Computed values

Within r²SCAN, a (13$\bar{1}$) slab of AlCs$_{3}$O$_{3}$ in C2/m, #12 (remark: perhaps lowered by a distortion) is found to have a surface energy of 0.21 J/m2.
A (10$\bar{1}$) slab of CsGaHgTe$_{3}$ in C2/c, #15 was studied in r²SCAN (remark: perhaps lowered by a distortion), where its surface energy equals 0.26 J/m2.
Within r2SCAN+rVV10, a (110) slab of alpha-magnesium arsenide is found to have a surface energy of 0.85 J/m2.
Within r²SCAN, a (112) slab of ThSi2-type barium digermanide is found to have a surface energy of 0.47 J/m2.
Within r²SCAN, a (321) slab of GaMg$_{2}$Zn in I4/mcm, #140 (remark: perhaps lowered by a distortion) is found to have a surface energy of 0.74 J/m2.
A (201) slab of OsPtSb$_{2}$Zr$_{2}$ in P$\bar{4}$m2, #115 was studied in r²SCAN (remark: may be polar), where its surface energy equals 1.78 J/m2.
A (001) slab of Al$_{10}$CuNi$_{2}$Zn$_{2}$ in Amm2, #38 (treated as non-magnetic) was studied in GGA-PBEsol, where its surface energy equals 0.94 J/m2.
A (01$\bar{1}$8) slab of AlCo$_{4}$Mn$_{2}$Si in R$\bar{3}$m, #166 was studied in r²SCAN, where its surface energy equals 2.43 J/m2.
The (120) surface of CsRb2Ta3O6(BO3)2 in Amm2 was studied in r²SCAN, where its surface energy equals 1.13 J/m2.
Within r²SCAN, a (110) slab of zinc aluminum telluride in P$\bar{4}$2c, #112 (remark: may be polar) is found to have a surface energy of 0.45 J/m2.
Within r²SCAN, a (110) slab of GaLi$_{2}$Zn in F$\bar{4}$3m, #216 is found to have a surface energy of 0.94 J/m2.
A (001) slab of AgAu$_{2}$Pd$_{2}$ in Cmmm, #65 was studied in r²SCAN, where its surface energy equals 1.37 J/m2.